Simulation summary

layered hexagonal ZnO doped with 8.33 cat% Mn, held flat, stress-free, Zn$_{44}$Mn$_4$O$_{48}$ SQS supercell, one configuration by r²SCAN (remark: not checked against measurements) => unit-cell dimension a 3.434 angstrom, cell length c 4.473 angstrom
Mn diffusion along the Σ13 (431)[-111] symmetric tilt grain boundary in fcc Cu by r²SCAN (remark: this method missed its lab check) => segregation energy referenced to the solute's lowest-energy site in bulk Cu (negative values favor segregation) -0.43 eV
α-alumina (R$\bar{3}$c), interstitial Si, q = +2, without phonon-carrier scattering, orientational average by r2SCAN + T-matrix and Boltzmann transport (remark: this method missed its lab check on dopants that give free carriers; the defect's scattering is probably a little low) => lattice thermal conductivity κ$_L$ (300 K, 1e17 defects/cm³) 39.5 W/mK, lattice thermal conductivity (LTC) with 1 × 10^18 defects/cm^3 at T = 300 K 39.2 W/mK, κ$_{ph}$ (T = 300 K, n$_{def}$ = 1 × 10¹⁹ cm⁻³) 36.7 W/mK, κ$_L$ at 300 K with 1 × 10²⁰ defects/cm³ 25.6 W/mK, lattice thermal conductivity κ$_L$ (300 K, 1e21 defects/cm³) 11.8 W/mK
interstitial O atom near the interface of Al$_2$O$_3$ with GaN(0001), 3.2 Å into the GaN from interface 1, the Ga face, (0001), of GaN against Al2O3, bonded to 4 Ga at charge +2, bonded to 2 Ga + 1 N at charge 0 by HSE (remark: one site in one model) => total spin moment in charge state 0 0.00 μ_B, length of the shortest bond formed by the O atom, with N, charge state 0 1.431 angstrom, Q(O) from IAO analysis, charge state 0 -0.50 e
otherwise clean Si0.5Ge0.5(001)-2×1, strained to the lattice of Si (−2.0%), reaction SbH* → Sb* + H* (decomposition of an adsorbed fragment; the group's H moves to a surface Si atom that is two bonds from its site) bridging the two atoms of one dimer (Si and Si), 2.36 nm² cell by r2SCAN+rVV10 (remark: one random arrangement of the alloy) => bond distance of the new H-Si bond in the product state 1.49 angstrom
amorphous Ta$_2$O$_5$ with 4.7 OH groups/nm², O atom (in C2H6AlO; bonded to H and Al) of the adsorbed product of the step O-AlEt2* + H2O → O-AlEt(OH)* + C2H6 (earlier: AlEt3 monomer binds at O-H and loses Et as C2H6), adsorbed at a surface density of 0.79 × 10¹⁴ per cm² by r2SCAN on r2SCAN+rVV10 geometries (remark: one small patch, and a learned potential made the glass; the surface is metastable, as it has a lower form; the product may have lower forms) => O Bader charge (ground state) -1.44 e, final-state Bader charge of O, including the core-hole charge -0.79 e, extra electrons in the adsorbate's Bader volumes with the core hole relative to the ground state (overestimate of charge transfer) 0.11
tungsten (Im$\bar{3}$m), randomly placed Sb atoms on W sites, 12.0 for every 100 atomic sites of the perfect crystal by GGA-PBEsol => mass per unit volume 18.3 g/cc, volume dilatation referred to a perfect lattice of as many sites (uncertain by no less than 0.5 percentage points) 3.2 %
a-In–Ga–Zn–O with cation ratio In:Ga:Zn = 5:1:3, hydroxyl's O at interstitial H (charge +1) by r2SCAN with a full core hole (remark: such values missed their lab check; a learned potential made the glass; some sites aren't minima in HSE06; some sites include a lasting rearrangement of the glass) => O K-edge onset shift relative to the same atom without the defect, averaged over 25 sites 1.83 eV, chemical shift of the O K absorption edge onset relative to the same atom with no defect (bottom of the range over 25 sites) 1.39 eV, O K-edge absorption onset shift relative to the same atom without the defect, maximum over 25 sites 2.26 eV, 1σ(ΔE$_{onset}$) for O K-edge absorption over 25 sites 0.26 eV, O K-edge onset shift relative to the same atom without the defect, averaged over the 8 sites bonded to 2 In and 1 Zn 1.92 eV, O K-edge XANES onset-energy shift relative to the defect-free host at the same atom, averaged over the 7 sites coordinated by 3 In 1.70 eV
gaseous Cr(CO)5(NH3), name: amminepentacarbonylchromium by binary-encounter-Bethe (BEB) theory on Hartree-Fock orbitals with an ωB97M-V threshold (remark: not checked against measurements; its ionization threshold is unsure) => k$_{ion}$ (Maxwellian electrons, k$_{BT}$ = 2 eV) 8.5e-16 m³/s, k$_{ion}$ (Maxwellian electrons, k$_{BT}$ = 3 eV) 4.4e-15 m³/s, k$_{ion}$ (Maxwellian electrons, k$_{BT}$ = 5 eV) 2.2e-14 m³/s, k$_{ion}$ (Maxwellian electrons, k$_{BT}$ = 10 eV) 1.1e-13 m³/s
bare monoclinic ZrO$_2$($\bar{1}$11), reaction TiCl4 → TiCl3* + Cl* (dissociative adsorption), calculated in a cell of 1.33 square nanometers by r2SCAN+rVV10 => Δμ$_z$ (outward), adsorbed-product state minus pre-step surface -0.53 e Å
pristine palladium (111) substrate, F atom (bonded to 3 Pd of the surface; one of 2 alike) of reacted F2 (split into 2 × F (on Pd)), adsorbed at a surface density of 0.95 × 10¹⁴ per cm² by r2SCAN on r2SCAN+rVV10 geometries (remark: other products may be lower) => F Bader charge (ground state) -0.63 e, final-state Bader charge of F, including the core-hole charge -0.05 e, extra electrons in the adsorbate's Bader volumes with the core hole relative to the ground state (overestimate of charge transfer) 0.42
interstitially incorporated H close to where an amorphous HfO$_2$ film meets a single layer of WS$_2$, site 0.4 Å deep in the WS$_2$ monolayer from interface 2, bound to 1 O (charge +1) or to 1 Hf (charge -1) by r2SCAN+rVV10 (remark: one site in one model; a metastable level in HSE06; the same calculation in HSE06 missed its lab check) => CTL (0/-1) referenced to the VBM of single-layer WS$_2$ 0.27 eV
a 4-atom Al cluster on bare rutile TiO2(110), lowest form found, unreacted with the surface by GGA-PBEsol (remark: the same calculation in r2SCAN+rVV10 missed its lab check; an atom lies within the surface; the lowest form lies wholly beneath the top layer; depends on the slab's thickness) => formation energy per atom relative to the bulk metal -0.83 eV, average energy per atom needed to remove all atoms of the cluster from the surface to vacuum as free atoms 4.64 eV, splitting energy into 2-atom + 2-atom adsorbed clusters -1.61 eV
*SiF$_2$CH$_3$ → *SiFCH$_3$ + *F on the Si/Ti-terminated Ti$_5$Si$_3$(0001) facet by RPBE//rev-vdW-DF2 (remark: the program warned about an electronic state) => activation barrier relative to the adsorbed reactant 1.09 eV
wurtzite gallium nitride, complex formed by Mn replacing Ga and Ca replacing Ga, charge 0, spin 3/2, about Cs symmetry, nucleus: Ca with 4 N at 2.21 to 2.29 Å, part of the defect, 3.17 Å from the atom with the most spin by HSE (remark: the isotropic part lacks core polarization) => isotropic hyperfine coupling constant a$_{iso}$ of ⁴³Ca -0.72 MHz, anisotropic ⁴³Ca hyperfine constant b (A∥ = a + 2b) 0.10 MHz
otherwise hydrogen-terminated Si(110) surface, band of the rock of GeH3 bonded to Si (mixed with the motion of the slab's own bonds; 4 modes per cell) at the reacting site after the step Ge2H6(g) → GeH3* + GeH3* (at two top atoms that face each other across a trough (bare Si and bare Si)), cell covering 1.3 square nanometres by r2SCAN+rVV10 (remark: the product may have lower forms; less sure, as it couples to atoms that were held) => position of the band's lowest-lying mode in the harmonic approximation 470 cm⁻¹, harmonic wave number of the uppermost mode in the band 501 cm⁻¹
SiH$_4$ adsorbed on the I-precovered Si-terminated C54-TiSi$_2$(111) surface (5.9 I/nm²), 1.36 nm² of surface per periodic cell by rev-vdW-DF2 (remark: the layer has a lower arrangement that the search missed) => maximum Si–H bond distance in the adsorbate 1.50 angstrom
bare germanium (001) wafer surface, 2×1 reconstructed, reaction H2Se(g) → SeH* + H* (dissociative adsorption) at neighbouring atoms of two dimers in one row (bare Ge and bare Ge), cell cross-section 2.56 nm² parallel to the surface by RPBE//r2SCAN+rVV10 (remark: r2SCAN+rVV10 missed its lab check on barriers) => activation barrier relative to the adsorbed state 0.09 eV, transition state energy with respect to the isolated reactants -0.22 eV, reverse reaction barrier 0.80 eV
first intermediate in the aqueous cleavage of the Si-N bond of SiCl(OH)2-NHSiH3 (a cluster model of nitride with leftover Cl) by HF with H3PO4, 3 further explicit waters, etchant at 1 mol/L, its parts already together, associative path; at this point: adduct by ωB97M-V/SMD//B3LYP-D4 => WBI of the Si–N bond to the leaving group 0.71, charge of the central Si in Knizia's intrinsic atomic orbital scheme 1.73 e, IAO charge q(N) of the leaving atom -1.15 e
diffusion of Si along the Rh(111)–TaN(0001) coincidence boundary, with N-terminated WC-type TaN, 16:13 heterointerface supercell, azimuthal angle 13.9°, misfit strain of 1.5% and 1.5% accommodated in TaN by GGA-PBEsol (remark: the same calculation in r2SCAN missed its lab check; an idealized interface) => migration energy of the Si–vacancy pair on Rh sites along [$\bar{1}$01] 1.74 eV, migration energy of the Si–vacancy pair on Rh sites along [1$\bar{2}$1] 1.74 eV
titanium nitride (Fm$\bar{3}$m), interstitial Re by PBEsol on r2SCAN geometries (remark: not checked against measurements) => dissolution energy of Re, referenced to bulk Re 11.08 eV
β-Si$_3$N$_4$(0001) surface with 6.0 NH$_2$ and 6.0 NH groups per nm², Hf atom (in a molecule with no bond to the surface; bonded to 3 N and 5 C) of intact adsorbed HfCp(NMe2)3, adsorbed at a surface density of 0.67 × 10¹⁴ per cm² by r2SCAN ΔSCF on r2SCAN+rVV10 geometries (remark: its lab check passed, but had no case like this; its calibration, in a metal, may not carry over; less sure for a transition metal in a compound) => Hf 4f7/2 binding energy (referenced to the vacuum level of the adsorbate-free surface, calibrated to one measured line) 19.75 eV
pristine GaAs(110), O atom (bonded to 3 Ga of the surface) of reacted N2O (split into N2 (with no bond to the surface) and O (on Ga)), adsorbed at a surface density of 0.74 × 10¹⁴ per cm² by r2SCAN ΔSCF on r2SCAN+rVV10 geometries (remark: its lab check passed, but had no case like this; other products may be lower) => O 1s binding energy (referenced to the vacuum level of the adsorbate-free surface, calibrated to one measured line) 535.09 eV
amorphous In-Ga-Zn oxide (In:Ga:Zn = 1:4:1), Ga atom (bonded to 5 O; to 6 O without the defect; 2.18 Å from the defect) at an O vacancy holding one H (charge -1; as H on metal; the missing O was bonded to 1 In, 1 Ga and 2 Zn; nearest metals Zn at 1.9 Å, Zn at 2.0 Å, Ga at 2.2 Å, In at 2.2 Å and Ga at 3.4 Å) by LAK on r2SCAN geometries (remark: such values missed their lab check; a learned potential made the glass; metals trap two of the electrons, and in HSE06 such forms are almost never as stable as charge +1; includes a lasting rearrangement of the glass) => C_Q (e²qQ/h) of ⁷¹Ga 18.8 MHz